First-principles data

trigonal BaSrZn₆In (space group P3m1) | GGA-PBEsol (remark: doubtful: the cell and its end members may not have kept one structure) | enthalpy of mixing ΔH_mix from the P3̄m1 end members Sr₂Zn₆In and Ba₂Zn₆In 4.579 meV atom⁻¹